DFT results

monoclinic ZrO2 (P21/c), Ga on Zr's site next to a vacancy of O, charge -2, spin 1/2, on the O site with 3 Zr at a mean 2.09 Å, about C1 symmetry, nucleus: Zr with 6 O at 2.11 to 2.26 Å, with the most spin
functional: HSE
remark: hardly checked against measurements for such a metal; much of the isotropic part may be the PAW potential's error; the isotropic part is numerically unsure by about 3 MHz; the orbital term is left out, and may be large; the isotropic part lacks core polarization
principal ⁹¹Zr hyperfine value (smallest in size): 44.5 MHz
principal ⁹¹Zr hyperfine value (middle in size): 68.3 MHz
principal ⁹¹Zr hyperfine value (largest in size): 94.6 MHz